formula & case & theory & remark & theoretical average energy of the spin-majority W d gap state, referenced to the valence-band maximum [eV] & theoretical onset of the majority-spin W d-derived gap states above the VBM [eV] & theoretical E$_{top}$(W d, majority spin, in gap) − E$_{VBM}$ [eV] & percent occupancy of the majority-spin W d level in the forbidden gap [%] & fraction on W of the majority-spin W d level in the gap [%] \\
\hline
orthorhombic Pmc2₁ MgZnO$_{2}$ with W at 2.6×10²¹ cm⁻³ on 12.5% of Mg sites & ordered alloy, periodic dopants in charge state q = 0, undoped lattice parameters from r2SCAN, w/o SOC & HSE06 on r2SCAN geometries & not checked against measurements; the host is distorted throughout the cell & 2.60 & 2.08 & 2.84 & 100 & 64 \\